1. a-InGaZnO$_4$ obtained at a quenching rate of 270 K ps⁻¹, O atom (neighbours Zn at 1.93 Å (which has 4 O), Zn at 2.09 Å (4 O), In at 2.18 Å (4 O), In at 2.23 Å (6 O); 3.15 Å from the defect) at an O vacancy (charge 0; the missing O was bonded to 2 In and 1 Ga; nearest metals In at 1.7 Å, In at 1.8 Å, Ga at 2.4 Å, Ga at 3.5 Å and In at 3.7 Å): LAK with a full core hole on r2SCAN geometries (remark: such values missed their lab check; a learned potential made the glass; includes a lasting rearrangement of the glass) O K-edge absorption onset shift relative to the same atom without the defect -0.05 eV, change in oxygen K-edge X-ray absorption centroid energy from that of the same atom without the defect 0.29 eV
2. a-InGaZnO (In:Ga:Zn = 1:1:2), O atom (of a hydroxyl; neighbours Ga at 1.85 Å (which has 4 O), In at 2.16 Å (5 O); H at 0.990 Å; 0.99 Å from the defect) at interstitial H (charge +1; as a hydroxyl; nearest metals Ga at 2.4 Å, Ga at 2.6 Å, In at 2.8 Å, Zn at 3.1 Å and In at 3.3 Å): r2SCAN with half a core hole (remark: such values missed their lab check; a learned potential made the glass) O K-edge absorption onset shift relative to the same atom without the defect 2.52 eV, change in oxygen K-edge X-ray absorption centroid energy from that of the same atom without the defect 1.29 eV
3. a-InGaZnO (In:Ga:Zn = 3:2:1), O atom (neighbours Zn at 1.86 Å (which has 4 O), In at 2.07 Å (5 O), In at 2.09 Å (5 O); 1.98 Å from the defect) at an O vacancy (charge +2; the missing O was bonded to 2 In, 1 Ga and 1 Zn; nearest metals In at 2.5 Å, Zn at 2.5 Å, In at 2.6 Å, Ga at 3.1 Å and Ga at 3.1 Å): LAK with a full core hole on r2SCAN geometries (remark: such values missed their lab check; a learned potential made the glass) O K-edge absorption onset shift relative to the same atom without the defect -0.31 eV, change in oxygen K-edge X-ray absorption centroid energy from that of the same atom without the defect 0.00 eV
4. amorphous Ga-Zn oxide (Ga:Zn = 2:1), O atom (neighbours Zn at 1.95 Å (which has 4 O), Ga at 2.02 Å (4 O), Zn at 2.05 Å (4 O), Zn at 2.12 Å (4 O); 3.97 Å from the defect) at an O vacancy (charge +2; the missing O was bonded to 3 Ga; nearest metals Ga at 2.5 Å, Ga at 3.3 Å, Zn at 3.3 Å, Zn at 3.4 Å and Ga at 3.5 Å): r2SCAN with half a core hole (remark: such values missed their lab check; a learned potential made the glass; includes a lasting rearrangement of the glass) O K-edge absorption onset shift relative to the same atom without the defect -0.22 eV, change in oxygen K-edge X-ray absorption centroid energy from that of the same atom without the defect -0.46 eV
5. amorphous In-Ga-Zn oxide (In:Ga:Zn = 1:3:2), O atom (neighbours Ga at 1.85 Å (which has 4 O), Zn at 1.99 Å (4 O), In at 2.10 Å (5 O); 2.66 Å from the defect) at an O vacancy (charge 0; the missing O was bonded to 1 In, 1 Ga and 2 Zn; nearest metals Ga at 1.5 Å, Zn at 1.5 Å, Zn at 2.3 Å, In at 2.7 Å and Ga at 3.4 Å): r2SCAN with half a core hole (remark: such values missed their lab check; a learned potential made the glass) O K-edge absorption onset shift relative to the same atom without the defect 0.11 eV, change in oxygen K-edge X-ray absorption centroid energy from that of the same atom without the defect -0.10 eV
6. a-InGaZnO (In:Ga:Zn = 1:4:1), O atom (of a hydroxyl; neighbours Ga at 1.94 Å (which has 5 O), In at 2.09 Å (5 O); H at 0.987 Å; 0.99 Å from the defect) at interstitial H (charge +1; as a hydroxyl; nearest metals Ga at 2.4 Å, Ga at 2.6 Å, In at 2.6 Å, Ga at 2.8 Å and Ga at 2.9 Å): r2SCAN with a full core hole (remark: such values missed their lab check; a learned potential made the glass; includes a lasting rearrangement of the glass) O K-edge absorption onset shift relative to the same atom without the defect 1.43 eV, change in oxygen K-edge X-ray absorption centroid energy from that of the same atom without the defect 1.41 eV
7. amorphous In-Ga oxide (In:Ga = 2:1), O atom (of a hydroxyl; neighbours In at 2.15 Å (which has 6 O), In at 2.16 Å (6 O); H at 0.969 Å; 0.97 Å from the defect) at interstitial H (charge +1; as a hydroxyl; nearest metals In at 2.5 Å, In at 2.6 Å, In at 2.8 Å, Ga at 2.9 Å and In at 3.0 Å): r2SCAN with a full core hole (remark: such values missed their lab check; a learned potential made the glass; includes a lasting rearrangement of the glass) O K-edge absorption onset shift relative to the same atom without the defect 1.06 eV, change in oxygen K-edge X-ray absorption centroid energy from that of the same atom without the defect 0.30 eV
8. a-InGaZnO (In:Ga:Zn = 1:3:6), O atom (of those within 4 Å) whose 1s level changes most at an O vacancy (charge +2): LAK with a full core hole on r2SCAN geometries (remark: such values missed their lab check; a learned potential made the glass; some sites aren't minima in HSE06; most sites include a lasting rearrangement of the glass) E$_{onset}$(defect) − E$_{onset}$(defect-free) for the O K edge of the same atom, averaged over 37 sites -0.17 eV, shift in the O K-edge onset energy relative to the same atom in the defect-free structure, lowest value among 37 sites -1.20 eV, shift in the O K-edge onset energy relative to the same atom in the defect-free structure, highest value among 37 sites 0.37 eV, 1σ width of the distribution of O K-edge absorption onset shifts over 37 sites 0.42 eV, mean change in the oxygen K-edge X-ray absorption onset energy of the same atom on introducing the defect (4 sites coordinated to 2 Ga and 1 Zn) -0.22 eV, mean change in the oxygen K-edge X-ray absorption onset energy of the same atom on introducing the defect (3 sites coordinated to 2 Ga and 2 Zn) 0.19 eV
9. amorphous Ga-Zn oxide (Ga:Zn = 1:2), O atom (of a hydroxyl; neighbours Zn at 2.01 Å (which has 4 O), Zn at 2.04 Å (4 O), Zn at 2.05 Å (4 O); H at 0.969 Å; 0.97 Å from the defect) at interstitial H (charge +1; as a hydroxyl; nearest metals Zn at 2.4 Å, Zn at 2.5 Å, Zn at 2.6 Å, Zn at 3.2 Å and Zn at 3.2 Å): LAK with a full core hole on r2SCAN geometries (remark: such values missed their lab check; a learned potential made the glass) O K-edge absorption onset shift relative to the same atom without the defect 1.63 eV, change in oxygen K-edge X-ray absorption centroid energy from that of the same atom without the defect 0.81 eV
10. a-InGaZnO (In:Ga:Zn = 2:1:2), O atom (of a hydroxyl; neighbours Zn at 2.07 Å (which has 4 O), In at 2.13 Å (6 O), In at 2.19 Å (5 O); H at 0.998 Å; 1.0 Å from the defect) at interstitial H (charge +1; as a hydroxyl; nearest metals Zn at 2.4 Å, Zn at 2.4 Å, In at 2.5 Å, In at 2.6 Å and Ga at 2.7 Å): LAK with a full core hole on r2SCAN geometries (remark: such values missed their lab check; a learned potential made the glass) O K-edge absorption onset shift relative to the same atom without the defect 2.31 eV, change in oxygen K-edge X-ray absorption centroid energy from that of the same atom without the defect 1.43 eV
11. amorphous GaZnO_x (Ga/Zn = 1/1), O atom (neighbours Ga at 1.82 Å (which has 4 O), Ga at 1.90 Å (3 O), Zn at 1.96 Å (4 O); 3.5 Å from the defect) at an O vacancy (charge 0; the missing O was bonded to 3 Ga; nearest metals Ga at 1.5 Å, Ga at 1.9 Å, Ga at 2.1 Å, Zn at 3.2 Å and Zn at 3.6 Å): r2SCAN with a full core hole (remark: such values missed their lab check; a learned potential made the glass; includes a lasting rearrangement of the glass) O K-edge absorption onset shift relative to the same atom without the defect -0.39 eV, change in oxygen K-edge X-ray absorption centroid energy from that of the same atom without the defect 0.01 eV
12. amorphous InZnO_x (In/Zn = 1/3), O atom (neighbours Zn at 1.90 Å (which has 4 O), Zn at 2.01 Å (4 O), Zn at 2.02 Å (4 O), In at 2.08 Å (5 O); 2.39 Å from the defect) at an O vacancy (charge +2; the missing O was bonded to 2 In and 2 Zn; nearest metals Zn at 2.1 Å, Zn at 2.5 Å, In at 2.5 Å, Zn at 2.9 Å and In at 2.9 Å): r2SCAN with half a core hole (remark: such values missed their lab check; a learned potential made the glass; includes a lasting rearrangement of the glass) O K-edge absorption onset shift relative to the same atom without the defect -0.22 eV, change in oxygen K-edge X-ray absorption centroid energy from that of the same atom without the defect 0.19 eV
13. amorphous InGaO_x (In/Ga = 3/1), O atom (neighbours Ga at 1.92 Å (which has 4 O), Ga at 2.00 Å (5 O), In at 2.32 Å (6 O), In at 2.34 Å (6 O); 2.5 Å from the defect) at an O vacancy (charge +2; the missing O was bonded to 3 In and 1 Ga; nearest metals In at 2.0 Å, In at 2.0 Å, Ga at 2.2 Å, In at 2.6 Å and Ga at 3.7 Å): LAK with a full core hole on r2SCAN geometries (remark: such values missed their lab check; a learned potential made the glass) O K-edge absorption onset shift relative to the same atom without the defect -0.01 eV, change in oxygen K-edge X-ray absorption centroid energy from that of the same atom without the defect 0.05 eV
14. amorphous InZnO_x (In/Zn = 1/1), O atom (of those within 4 Å) whose 1s level changes most at an O vacancy (charge 0): LAK with a full core hole on r2SCAN geometries (remark: such values missed their lab check; a learned potential made the glass; some sites may ionize in a larger cell; some sites aren't minima in HSE06; some sites include a lasting rearrangement of the glass) mean change in the oxygen K-edge X-ray absorption onset energy of the same atom on introducing the defect (10 sites coordinated to 2 In and 2 Zn) -0.23 eV, mean change in the oxygen K-edge X-ray absorption onset energy of the same atom on introducing the defect (3 sites coordinated to 3 In and 1 Zn) -0.25 eV, mean change in the oxygen K-edge X-ray absorption onset energy of the same atom on introducing the defect (7 sites coordinated to 1 In and 3 Zn) -0.03 eV, 25-site average of the O K-edge NEXAFS centroid shift with respect to the same atom in the defect-free cell -0.04 eV, O K-edge XANES centroid shift vs. the same atom without the defect (min of 25 sites) -0.25 eV, O K-edge XAS center-of-mass shift relative to the same atom with no defect (top of the range over 25 sites) 0.35 eV
15. a-InGaZnO (In:Ga:Zn = 3:1:2), O atom (of a hydroxyl; neighbours Zn at 2.08 Å (which has 5 O), In at 2.16 Å (6 O); H at 0.976 Å; 0.98 Å from the defect) at interstitial H (charge +1; as a hydroxyl; nearest metals In at 2.4 Å, In at 2.4 Å, Ga at 2.4 Å, Zn at 2.6 Å and Zn at 3.2 Å): r2SCAN with a full core hole (remark: such values missed their lab check; a learned potential made the glass) O K-edge absorption onset shift relative to the same atom without the defect 2.09 eV, change in oxygen K-edge X-ray absorption centroid energy from that of the same atom without the defect 0.65 eV
16. a-InGaZnO (In:Ga:Zn = 2:3:1), O atom (neighbours Ga at 1.90 Å (which has 5 O), Ga at 2.01 Å (5 O), In at 2.17 Å (6 O), Ga at 2.19 Å (5 O); 2.4 Å from the defect) at an O vacancy (charge +2; the missing O was bonded to 1 In and 2 Ga; nearest metals In at 2.1 Å, Ga at 2.3 Å, Ga at 2.5 Å, Ga at 2.6 Å and Ga at 3.5 Å): r2SCAN with half a core hole (remark: such values missed their lab check; a learned potential made the glass) O K-edge absorption onset shift relative to the same atom without the defect -0.50 eV, change in oxygen K-edge X-ray absorption centroid energy from that of the same atom without the defect 0.06 eV
17. amorphous InZnO_x (In/Zn = 1/2), O atom (neighbours Zn at 1.87 Å (which has 3 O), Zn at 1.99 Å (4 O), Zn at 2.00 Å (4 O), Zn at 2.03 Å (4 O); 2.8 Å from the defect) at an O vacancy (charge +2; the missing O was bonded to 1 In and 3 Zn; nearest metals Zn at 1.6 Å, Zn at 2.2 Å, Zn at 2.2 Å, In at 3.2 Å and In at 3.3 Å): LAK with a full core hole on r2SCAN geometries (remark: such values missed their lab check; a learned potential made the glass; includes a lasting rearrangement of the glass) O K-edge absorption onset shift relative to the same atom without the defect -0.13 eV, change in oxygen K-edge X-ray absorption centroid energy from that of the same atom without the defect -0.01 eV
18. amorphous In-Ga oxide (In:Ga = 1:2), O atom (neighbours Ga at 1.91 Å (which has 5 O), Ga at 1.93 Å (4 O), In at 2.21 Å (6 O), In at 2.35 Å (5 O); 2.06 Å from the defect) at an O vacancy (charge +2; the missing O was bonded to 1 In and 2 Ga; nearest metals In at 1.9 Å, Ga at 2.0 Å, Ga at 2.1 Å, In at 3.3 Å and In at 3.4 Å): r2SCAN with a full core hole (remark: such values missed their lab check; a learned potential made the glass; includes a lasting rearrangement of the glass) O K-edge absorption onset shift relative to the same atom without the defect 0.13 eV, change in oxygen K-edge X-ray absorption centroid energy from that of the same atom without the defect -0.91 eV
19. a-InGaZnO (In:Ga:Zn = 1:2:1), O atom (neighbours Ga at 1.85 Å (which has 4 O), Ga at 1.86 Å (4 O), Zn at 2.00 Å (4 O); 3.36 Å from the defect) at an O vacancy (charge +2; the missing O was bonded to 2 Ga and 1 Zn; nearest metals Zn at 2.1 Å, Ga at 2.3 Å, Ga at 2.9 Å, Ga at 3.0 Å and Zn at 3.7 Å): r2SCAN with half a core hole (remark: such values missed their lab check; a learned potential made the glass) O K-edge absorption onset shift relative to the same atom without the defect -0.17 eV, change in oxygen K-edge X-ray absorption centroid energy from that of the same atom without the defect 0.40 eV
20. a-InGaZnO (In:Ga:Zn = 10:1:1), O atom (neighbours Ga at 1.88 Å (which has 4 O), In at 2.10 Å (6 O), In at 2.25 Å (5 O), Zn at 2.44 Å (5 O); 3.33 Å from the defect) at an O vacancy (charge +2; the missing O was bonded to 3 In and 1 Ga; nearest metals Ga at 2.0 Å, In at 2.3 Å, In at 2.4 Å, In at 2.9 Å and In at 3.5 Å): r2SCAN with half a core hole (remark: such values missed their lab check; a learned potential made the glass; includes a lasting rearrangement of the glass) O K-edge absorption onset shift relative to the same atom without the defect -0.88 eV, change in oxygen K-edge X-ray absorption centroid energy from that of the same atom without the defect -0.53 eV
21. amorphous InZnO_x (In/Zn = 1/5), O atom (neighbours Zn at 1.96 Å (which has 4 O), Zn at 2.01 Å (4 O), Zn at 2.04 Å (4 O), In at 2.17 Å (3 O); 2.91 Å from the defect) at an O vacancy (charge 0; the missing O was bonded to 2 In and 2 Zn; nearest metals In at 1.7 Å, Zn at 1.9 Å, Zn at 2.1 Å, In at 2.9 Å and Zn at 3.2 Å): r2SCAN with half a core hole (remark: such values missed their lab check; a learned potential made the glass; it may ionize in a larger cell) O K-edge absorption onset shift relative to the same atom without the defect -0.43 eV, change in oxygen K-edge X-ray absorption centroid energy from that of the same atom without the defect 0.03 eV
22. a-InGaZnO (In:Ga:Zn = 2:1:1), O atom (neighbours Ga at 1.82 Å (which has 4 O), In at 2.13 Å (6 O), In at 2.31 Å (5 O); 2.36 Å from the defect) at an O vacancy (charge 0; the missing O was bonded to 2 Ga and 1 Zn; nearest metals Ga at 1.4 Å, Ga at 1.5 Å, Zn at 2.1 Å, Ga at 2.8 Å and Ga at 3.7 Å): LAK with a full core hole on r2SCAN geometries (remark: such values missed their lab check; a learned potential made the glass) O K-edge absorption onset shift relative to the same atom without the defect -0.10 eV, change in oxygen K-edge X-ray absorption centroid energy from that of the same atom without the defect -0.18 eV
23. a-InGaZnO (In:Ga:Zn = 5:1:3), O atom (neighbours Ga at 1.81 Å (which has 4 O), In at 2.10 Å (6 O), In at 2.27 Å (5 O); 3.37 Å from the defect) at an O vacancy (charge 0; the missing O was bonded to 4 In; nearest metals In at 1.8 Å, In at 1.9 Å, In at 1.9 Å, In at 3.6 Å and In at 3.7 Å): LAK with a full core hole on r2SCAN geometries (remark: such values missed their lab check; a learned potential made the glass) O K-edge absorption onset shift relative to the same atom without the defect 0.00 eV, change in oxygen K-edge X-ray absorption centroid energy from that of the same atom without the defect 0.21 eV
24. a-InGaZnO (In:Ga:Zn = 5:1:6), O atom (neighbours In at 2.06 Å (which has 6 O), In at 2.08 Å (5 O), In at 2.14 Å (6 O); 3.62 Å from the defect) at an O vacancy (charge 0; the missing O was bonded to 4 Zn; nearest metals Zn at 1.5 Å, Zn at 1.6 Å, Zn at 1.7 Å, Zn at 2.9 Å and Zn at 3.2 Å): LAK with a full core hole on r2SCAN geometries (remark: such values missed their lab check; a learned potential made the glass) O K-edge absorption onset shift relative to the same atom without the defect -0.40 eV, change in oxygen K-edge X-ray absorption centroid energy from that of the same atom without the defect 0.13 eV